Simulation summary

Au2O3 (No. 43) by PBEsol0 => calculated smallest direct gap 3.618 eV
LiLa2NbO6 (P21/c), +4.5% shear strain between [001] and [010] by r2SCANh => calculated smallest direct gap 4.947 eV
Sr2Mg3O5 (No. 71), +1.6% uniaxial strain parallel to [001] by HSE06 => calculated smallest direct gap 3.327 eV, energy relative to the unstrained cell 1.906 meV/atom, uniaxial stress, positive in tension 2.908 GPa
CdHgS2 (Pmn21), on the lattice of CdHgSe2 by HSE06 => calculated smallest direct gap 0.930 eV
BaLi2SiTe3Se (No. 8) by PBEsol => calculated smallest direct gap 0.749 eV
Zn2Cd4SeTe5 (P3m1), -1.5% biaxial strain in the (0001) plane by r2SCAN50 => calculated smallest direct gap 3.654 eV
Cd2Si2PSbAs2 (C2), +2% uniaxial strain along [010], other dimensions held by PBEsol => calculated smallest direct gap 0.438 eV
YGaO3 (No. 167) by HISS => calculated smallest direct gap 7.272 eV
Mg4ZnO5 (I4/mmm) by SCAN+rVV10 => calculated smallest direct gap 4.405 eV
Ti2Ge3C5 (No. 156), at the lattice parameters of Ti2Si3C5 by HSE06 => calculated smallest direct gap 2.277 eV
BAlAs2 (No. 25), under biaxial strain of +1.5% in the (001) plane by DD-RSH-CAM => calculated smallest direct gap 0.872 eV
PtSn2S3Se3 (No. 156) by LDA => calculated smallest direct gap 1.075 eV
Cd4Hg2S3TeSe2 (No. 8) by HISS => calculated smallest direct gap 1.064 eV
Li3AsSe3S (Cm) by HSE06 => calculated smallest direct gap 2.557 eV
double perovskite Sr2AlTaO6 (No. 225) by HSE06 => calculated smallest direct gap 5.210 eV
RbK2I3 (P-3m1) by SCAN => calculated smallest direct gap 4.400 eV